Computed values

| crystal | symmetry | functional | result |
|---|---|---|---|
| La4Ga2O | I4/mmm | r²SCAN | electrons per atom (filled shells, La 5d) 1.9; band centre from the Fermi level (filled shells, La 5d) -1.85 eV; electrons per atom (filled shells, La 4f) 0.1; band centre from the Fermi level (filled shells, La 4f) -1.88 eV; electrons per atom (filled shells, Ga 4s) 1.2; band centre from the Fermi level (filled shells, Ga 4s) -5.66 eV |
| RaRuTeO₆ | P312, No. 149 | r²SCAN | electrons per atom (filled shells, Ru 4d) 5.8; band centre from the valence band top (filled shells, Ru 4d) -3.70 eV; electrons per atom (filled shells, Te 5s) 0.8; band centre from the valence band top (filled shells, Te 5s) -10.72 eV; electrons per atom (filled shells, Te 5p) 1.3; band centre from the valence band top (filled shells, Te 5p) -6.90 eV |
| Sc₂FePdC | P4/mmm, No. 123 | r²SCAN | electrons per atom (filled shells, Sc 3d) 1.8; band centre from the Fermi level (filled shells, Sc 3d) -2.22 eV; electrons per atom (filled shells, Fe 3d) 6.7; band centre from the Fermi level (filled shells, Fe 3d) -2.31 eV; electrons per atom (filled shells, Pd 4d) 9.3; band centre from the Fermi level (filled shells, Pd 4d) -3.12 eV |
| BaPt₂In | R3̄m, No. 166 | r²SCAN | electrons per atom (filled shells, Ba 5p) 6.0; band centre from the Fermi level (filled shells, Ba 5p) -13.57 eV; electrons per atom (filled shells, Pt 5d) 9.2; band centre from the Fermi level (filled shells, Pt 5d) -2.81 eV; electrons per atom (filled shells, In 5s) 1.3; band centre from the Fermi level (filled shells, In 5s) -6.17 eV |
| Cu₈Al | I4/mmm, No. 139 | r²SCAN | electrons per atom (filled shells, Cu 3d) 9.8; band centre from the Fermi level (filled shells, Cu 3d) -3.24 eV; electrons per atom (filled shells, Al 3p) 2.8; band centre from the Fermi level (filled shells, Al 3p) -4.24 eV |
| Sn₂TaNbTe₄ | P6̄m2, No. 187 | r2SCAN+rVV10 | electrons per atom (filled shells, Sn 5s) 1.8; band centre from the Fermi level (filled shells, Sn 5s) -6.53 eV; electrons per atom (filled shells, Sn 5p) 2.2; band centre from the Fermi level (filled shells, Sn 5p) -2.60 eV; electrons per atom (filled shells, Ta 5d) 4.2; band centre from the Fermi level (filled shells, Ta 5d) -2.38 eV |
| Zr3CoNiAuAl3 | P-6 | r²SCAN | electrons per atom (filled shells, Au 5d) 9.5; band centre from the Fermi level (filled shells, Au 5d) -5.74 eV; electrons per atom (filled shells, Al 3p) 2.4; band centre from the Fermi level (filled shells, Al 3p) -3.10 eV |
| ThRh₄B₄ | P4₂/nmc, No. 137 | r²SCAN | electrons per atom (filled shells, Th 6d) 2.5; band centre from the Fermi level (filled shells, Th 6d) -3.81 eV; electrons per atom (filled shells, Th 5f) 0.6; band centre from the Fermi level (filled shells, Th 5f) -2.75 eV; electrons per atom (filled shells, Rh 4d) 8.1; band centre from the Fermi level (filled shells, Rh 4d) -3.53 eV |
| VMo4Si3 | I4/mcm | r²SCAN | electrons per atom (filled shells, V 3d) 4.0; band centre from the Fermi level (filled shells, V 3d) -2.00 eV; electrons per atom (filled shells, Mo 4d) 5.4; band centre from the Fermi level (filled shells, Mo 4d) -2.97 eV; electrons per atom (filled shells, Si 3p) 2.8; band centre from the Fermi level (filled shells, Si 3p) -4.33 eV |
| Sc₂CHF | P3m1, No. 156 | r²SCAN | electrons per atom (filled shells, Sc 3d) 1.6; band centre from the valence band top (filled shells, Sc 3d) -2.22 eV; electrons per atom (filled shells, C 2p) 3.5; band centre from the valence band top (filled shells, C 2p) -0.93 eV; electrons per atom (filled shells, H 1s) 1.3; band centre from the valence band top (filled shells, H 1s) -3.21 eV |
| MgPtPuO₆ | P3̄1c, No. 163 | r²SCAN | electrons per atom (filled shells, O 2p) 4.7; band centre from the valence band top (filled shells, O 2p) -3.39 eV |
| Tl₂BaPbCl₆ | P2₁/c, No. 14 | r2SCAN+rVV10 | electrons per atom (filled shells, Tl 6s) 2.0; band centre from the valence band top (filled shells, Tl 6s) -2.92 eV; electrons per atom (filled shells, Tl 6p) 0.8; electrons per atom (filled shells, Ba 5p) 6.0; band centre from the valence band top (filled shells, Ba 5p) -11.03 eV; electrons per atom (filled shells, Pb 6s) 2.0 |
| Na₅MnS₄ | Pmmn, No. 59 | r²SCAN | electrons per atom (filled shells, Mn 3d) 5.3; band centre from the valence band top (filled shells, Mn 3d) -2.80 eV; electrons per atom (filled shells, S 3p) 5.2; band centre from the valence band top (filled shells, S 3p) -1.96 eV |
| FeRh₂Zn | P4/mmm, No. 123 | r²SCAN | electrons per atom (filled shells, Fe 3d) 6.4; band centre from the Fermi level (filled shells, Fe 3d) -3.82 eV; electrons per atom (filled shells, Rh 4d) 8.6; band centre from the Fermi level (filled shells, Rh 4d) -2.48 eV; electrons per atom (filled shells, Zn 3d) 10; band centre from the Fermi level (filled shells, Zn 3d) -6.87 eV |
| Ac4Ir2Se | R-3m | r2SCAN+rVV10 | electrons per atom (filled shells, Ac 6d) 2.0; band centre from the Fermi level (filled shells, Ac 6d) -2.52 eV; electrons per atom (filled shells, Ac 5f) 0.3; band centre from the Fermi level (filled shells, Ac 5f) -2.29 eV; electrons per atom (filled shells, Ir 5d) 8.0; band centre from the Fermi level (filled shells, Ir 5d) -2.40 eV |
| Pd5Cu2Te | I4/mmm | r²SCAN | electrons per atom (filled shells, Pd 4d) 9.4; band centre from the Fermi level (filled shells, Pd 4d) -2.72 eV; electrons per atom (filled shells, Cu 3d) 9.8; band centre from the Fermi level (filled shells, Cu 3d) -2.09 eV; electrons per atom (filled shells, Te 5s) 1.7; band centre from the Fermi level (filled shells, Te 5s) -12.89 eV |
| SrB₂S₄ | I4/m, No. 87 | r²SCAN | electrons per atom (filled shells, B 2p) 2.3; electrons per atom (filled shells, S 3p) 4.6; band centre from the valence band top (filled shells, S 3p) -2.59 eV |
| C8H21Cl2NOPdS2 | P-1 | r2SCAN+rVV10 | electrons per atom (filled shells, N 2p) 3.7; band centre from the valence band top (filled shells, N 2p) -5.59 eV; electrons per atom (filled shells, H 1s) 0.6; band centre from the valence band top (filled shells, H 1s) -5.06 eV; electrons per atom (filled shells, Pd 4d) 8.9; band centre from the valence band top (filled shells, Pd 4d) -1.61 eV |
| ScNiRuSi₂ | I4̄m2, No. 119 | r²SCAN | electrons per atom (filled shells, Sc 3d) 1.8; band centre from the Fermi level (filled shells, Sc 3d) -2.26 eV; electrons per atom (filled shells, Ni 3d) 8.8; band centre from the Fermi level (filled shells, Ni 3d) -2.58 eV; electrons per atom (filled shells, Ru 4d) 7.6; band centre from the Fermi level (filled shells, Ru 4d) -3.02 eV |
| LuInBr₆ | C2, No. 5 | r2SCAN+rVV10 | electrons per atom (filled shells, Br 4p) 5.3; band centre from the valence band top (filled shells, Br 4p) -1.38 eV |
| CuScS₂ | R3m, No. 160 | r²SCAN | electrons per atom (filled shells, Cu 3d) 9.7; band centre from the valence band top (filled shells, Cu 3d) -2.05 eV; electrons per atom (filled shells, Sc 3d) 1.7; electrons per atom (filled shells, S 3p) 4.9; band centre from the valence band top (filled shells, S 3p) -3.74 eV |
| Pd3PtIn4 | R3 | r²SCAN | electrons per atom (filled shells, In 5p) 2.0; band centre from the Fermi level (filled shells, In 5p) -3.71 eV |
| C₁₈H₂₆CuN₄O₄S₂ | P1̄, No. 2 | r2SCAN+rVV10 | electrons per atom (filled shells, N 2p) 4.0; band centre from the valence band top (filled shells, N 2p) -5.02 eV; electrons per atom (filled shells, H 1s) 0.7; band centre from the valence band top (filled shells, H 1s) -6.42 eV; electrons per atom (filled shells, Cu 3d) 9.3; band centre from the valence band top (filled shells, Cu 3d) -2.08 eV |
| antimony(III) oxide | P2₁/c, No. 14 | r²SCAN | electrons per atom (filled shells, Sb 5s) 1.5; band centre from the valence band top (filled shells, Sb 5s) -6.29 eV; electrons per atom (filled shells, Sb 5p) 1.6; band centre from the valence band top (filled shells, Sb 5p) -3.67 eV; electrons per atom (filled shells, O 2p) 5.0; band centre from the valence band top (filled shells, O 2p) -3.34 eV |